PBE0-D3(BJ) predicts that the gas-phase reaction Ir(Me-amd)(cod) → Ir(Me-amd) + cod (Me-amd: N,N'-dimethylacetamidinato, cod: 1,5-cyclooctadiene) has a shortest Ir-C distance to the leaving ligand in the reactant of 2.086 Å, a longest Ir-C distance to the leaving ligand in the reactant of 2.105 Å, a total Wiberg-Mayer bond order to the leaving ligand of 2.31, a Bader charge on the leaving ligand in the reactant of -0.26 e and an electronic dissociation energy to unrelaxed fragments of 653 kJ/mol.
B2GP-PLYP-D3(BJ)//ωB97X-D3(BJ) gives the gas-phase ion-pair formation e⁻ + SOBr → SO⁺ + Br⁻ + e⁻ (remark: not checked against measurements) a thermochemical threshold energy at 0 K of 8.78 eV.
ωB97M-V/SMD//B3LYP-D4 with no outer waters predicts that the aqueous equilibrium [Cu(C3H4N2)(H2O)2]⁺ + C3H4N2 ⇌ [Cu(C3H4N2)2]⁺ + 2 H2O (ligand, in any protonation state: imidazole) (remark: this method missed its lab check; the method's mean absolute error on like measurements is 8.1 log units) has a log10 of the binding constant at 25 °C of 7.2 and a standard Gibbs energy of reaction at 25 °C of -41.1 kJ/mol.
r²SCAN+rVV10 predicts that a 5-atom Ag cluster on TiN(111), with a full layer of F in the places of the next N (lowest form found, unreacted with the surface) (remark: this method missed its lab check; a larger cell may hold a lower, longer shape; an idealized termination) has a binding energy per atom against isolated adatoms (positive if bound) of 1.35 eV, an energy to detach one atom as an isolated adatom of 1.85 eV, an energy per atom relative to the bulk metal of 1.61 eV, a binding energy per atom against free atoms (positive if bound) of 1.56 eV and an energy to split into adsorbed clusters of 3 and 2 atoms of 1.96 eV.
r²SCAN on r²SCAN+rVV10 geometries predicts that a free-standing (001) slab of monoclinic (P21/c) Hf<sub>0.5</sub>Zr<sub>0.5</sub>O<sub>2</sub> with 4 cation layers (alternating Hf and Zr planes, 2 H<sub>2</sub>O adsorbed per 27 Å² cell on each surface) (remark: not checked against measurements; sensitive to the arrangement of H) has a magnitude of the difference between its faces' vacuum levels of 0.18 eV.
r²SCAN+rVV10 gives the reaction Si-N + NH3 → Si-NH2 + H-N of one molecule with one Si-N bond in amorphous Si<sub>2</sub>N<sub>2</sub>O network (single typical site: bond length 1.72 Å, Si under attack with 4 N neighbors, departing N with 3 Si neighbors and angles to the bond of 118° and 128°) (remark: a learned potential made the glass; the attacked bond doesn't fully break) a zero-point correction to the transition-state energy (relative to the free gas and the empty glass) of 0.01 eV.
hybrid DFT (HSE06) predicts that substitutional C at the Si site near the interface between SiO<sub>2</sub> and the polar faces of 4H-SiC (0.8 Å into the 4H-SiC from interface 1, the Si face, (0001), of 4H-SiC against SiO2, at a site bonded to 3 C + 1 O) (remark: one site in one model; a metastable level; includes a wider rearrangement of the stack; its depth differs with its charge; this method missed its lab check) has a transition level above valence band of amorphous SiO2 (+1/0) of 2.33 eV and a transition level below conduction band of amorphous SiO2 (+1/0) of 5.14 eV.
PBEsol ΔSCF on r²SCAN geometries predicts that Zr incorporated on the Si sublattice in quartz (SiO<sub>2</sub>) (space group #154) (charge 0, atom: O with 1 Si at 1.61 Å and 1 Zr at 1.94 Å, 1.9 Å from the defect) (remark: such values missed their lab check) has a core-level O 1s binding-energy shift (relative to the perfect crystal) of -1.01 eV.
scalar-relativistic ωB97M-V predicts that an isolated pair of neutral Cl and Sc atoms (lowest electronic state found, relative to the separate atoms) (remark: not checked against measurements) has an interaction energy (1 Å apart) of 79.32 eV, an interaction energy (1.1 Å apart) of 52.83 eV, an interaction energy (1.2 Å apart) of 35.42 eV, an interaction energy (1.3 Å apart) of 22.56 eV, an interaction energy (1.4 Å apart) of 13.68 eV and an interaction energy (1.5 Å apart) of 7.451 eV.
harmonic transition-state theory on rev-vdW-DF2 gives the reaction Co(tmeda)Cl2* → Co(CH3N(CH3)CH2CHN(CH3)CH3)Cl2* + H* on Si-terminated CoSi2(111) (tmeda: tetramethylethylenediamine) (remark: this method missed its lab check on barriers; a bond is so stretched that an adsorbate may be little more than its pieces; the path may rise further; the barrier may be too low, as DFT didn't follow the whole path; only an estimate, as no saddle converged) a log10 of the backward rate constant in s⁻¹ (300 °C, per site at unit coverages) of -5.9.
transition-state theory on r²SCAN+rVV10 gives the reaction Cl* + H* → HCl(g) (recombinative desorption) with one atom from each of two neighbouring top atoms that aren't dimerised (GeH-Cl and SnH-H) on H-terminated Ge(001)-(2×1) except at the reaction site (2.56 nm² supercell) (remark: this method missed its lab check on barriers; a lower path may exist) a log10 of the rate constant of crossing the barrier in s⁻¹ (300 °C) of -0.9, a log10 of the rate constant of crossing the barrier in s⁻¹ (400 °C) of 1.2 and a log10 of the rate constant of crossing the barrier in s⁻¹ (500 °C) of 2.8.
DFT (PBEsol) predicts that interstitial Al (Al<sub>i</sub>) diffusion in 4H-SiC (space group #186) (path: the lowest for long-range travel within one plane, charge +3) (remark: not checked against measurements) has a lowest principal value of the saddle's elastic dipole less the ground state's orientation average (positive if it expands the crystal) of -6.3 eV, a middle principal value of the saddle's elastic dipole less the ground state's orientation average (positive if it expands the crystal) of 0.3 eV and a highest principal value of the saddle's elastic dipole less the ground state's orientation average (positive if it expands the crystal) of 11.5 eV.
hybrid DFT (HSE06) predicts that an O vacancy with added 2 H near the interface of orthorhombic Hf0.5Zr0.5O2(100) on amorphous SiO2 (at a depth of 0.3 Å in orthorhombic Hf<sub>0.5</sub>Zr<sub>0.5</sub>O<sub>2</sub>, measured from interface 1) (remark: one site in one model) has a net spin moment (charge state 0) of 0.00 μB.
transition-state theory with Eckart tunneling on ωB97M-V//ωB97X-D3(BJ) gives the gas-phase reaction Hf(CH3)2Cp2 + SiH3OH → Hf(OSiH3)(CH3)Cp2 + CH4 (second reactant: a molecular model of a lone silanol, in its smallest model; surface modeled: silica) (remark: not checked against measurements) a log10 of the reaction probability per collision (100 °C, high-pressure limit) of -9.2, a log10 of the reaction probability per collision (200 °C, high-pressure limit) of -8.7, a log10 of the reaction probability per collision (300 °C, high-pressure limit) of -8.4 and a log10 of the reaction probability per collision (400 °C, high-pressure limit) of -8.2.
hybrid DFT (HSE06) predicts that N on O's site in amorphous InGaZnO4 of low density (5.53 g/cm³) (at an O site originally bonded to Ga at 1.88 Å, Zn at 1.96 Å, Zn at 2.03 Å, Zn at 2.12 Å, Fermi level at the conduction band minimum, against ½N2 and ½O2) (remark: a learned potential made the glass; not checked against measurements, and a related check on crystals missed; one site in one model; includes a lasting rearrangement of the glass) has a formation energy (charge +1) of 4.93 eV.
optB88-vdW//rev-vdW-DF2 predicts that Ta(CO)<sub>4</sub>(ads) on TaSi<sub>2</sub>(10-12) with Si termination (remark: the same calculation in rev-vdW-DF2 missed its lab check; the surface itself rearranges) has a formation energy (against Ta(s), CH4(g), H2O(g) and H2(g)) of 5.64 eV.
r²SCAN+rVV10 predicts that SiH<sub>2</sub>I<sub>2</sub> on an otherwise clean Ru(0001) surface (coverage 0.99 per nm², reacted: split into Si (on Ru), 2 × H (on Ru) and 2 × I (on Ru), 2 Si-H and 2 I-Si bonds opened) has a net Bader charge on the adsorbate's original atoms of -0.29 e and a work function change on adsorption of -0.63 eV.
PW6B95-D3(BJ)//ωB97X-D3(BJ) predicts that the gas-phase reaction Hf(N(CH3)2)4 + cyclo[NHSiH2NHSiH2] → Hf(cyclo[NSiH2NHSiH2])(N(CH3)2)3 + HN(CH3)2 (second reactant: a molecular model of a silazane ring of two Si; surface modeled: silicon nitride) (remark: not checked against measurements; a structure keeps a stray imaginary mode) has an activation enthalpy at 298 K (from separated reactants, singlet path) of -7.4 kJ/mol.
rev-vdW-DF2//r²SCAN+rVV10 predicts that the etch step *OH + *OH → *O + H2O(g) (H2O forming from OH and a neighbouring OH; once the site has reacted with 2 HCl) on bare tetragonal SrTiO3(001), SrO-ended (1.21 nm² cell) (remark: not checked against measurements; the product is barely a minimum) has a desorption energy of the gaseous product of 1.00 eV.
r²SCAN+rVV10 predicts that MoOCl<sub>4</sub> on an otherwise clean Mo(110) surface (coverage 0.89 per nm², reacted: split into MoOCl (on Mo) and 3 × Cl (on Mo), 3 Mo-Cl bonds opened) has a nonlocal dispersion term of the adsorption energy of -0.91 eV.
transition-state theory on ωB97M-V//r²SCAN+rVV10 predicts that the reaction NH2* + BuSH → SBu* + NH3 (BuSH = butanethiol) on monoclinic HfO<sub>2</sub>(001) after amination to coverages of 3.8 nm⁻² bridging NH<sub>2</sub> and 3.8 nm⁻² bridging OH (supercell area 1.06 nm², p<sub>gas</sub> = 10 Pa) (remark: r2SCAN+rVV10 missed its lab check on sticking probabilities; the slab has a lower form) has a log10 of the net rate per site in s⁻¹, ignoring competing reactions (150 °C) of 1.2, a log10 of the net rate per site in s⁻¹, ignoring competing reactions (250 °C) of 0.8, a log10 of the net rate per site in s⁻¹, ignoring competing reactions (350 °C) of 0.5 and a log10 of the net rate per site in s⁻¹, ignoring competing reactions (450 °C) of 0.3.
r²SCAN+rVV10 gives Pca2₁ HfO<sub>2</sub> with 6.25% Si on the cation sites ((111) thin film, in-plane biaxial strain 0%, one Hf<sub>30</sub>Si<sub>2</sub>O<sub>64</sub> quasirandom supercell, homogeneous ferroelectric switching along the Pbcm path in which O²⁻ penetrates the cation planes) a volume per cation site (at the transition state) of 32.65 Å³ and a calculated band gap (at the transition state) of 4.64 eV.
rev-vdW-DF2 predicts that NH<sub>2</sub>NH(a) → NH<sub>2</sub>N(a) + H(a) on the Ir(211) facet has a N-H distance in the transition state (breaking bond) of 1.42 Å, a magnitude of the transition state's imaginary frequency (rigid slab) of 1332 cm-1, a net Bader charge on the adsorbate in the transition state of -0.18 e and a zero-point correction to the forward barrier of -0.23 eV.
HSE06 ΔSCF on r²SCAN geometries gives an O atom (neighbours Ga at 2.01 Å (which has 5 O), In at 2.19 Å (5 O), In at 2.21 Å (6 O), Ga at 2.31 Å (4 O); 2.3 Å from the defect) at an O vacancy holding one H (charge +1; as H on metal; the missing O was bonded to 3 In and 1 Ga; nearest metals Ga at 1.8 Å, In at 2.3 Å, In at 2.4 Å, Ga at 3.2 Å and In at 3.3 Å) in amorphous InGaO_x (In/Ga = 1/1) (remark: not checked against measurements; a learned potential made the glass; without the cell's charged background, about 0.2 eV higher per unit of positive charge) a core-level O 1s binding-energy shift (relative to its element's mean in the defect-free film) of -0.13 eV.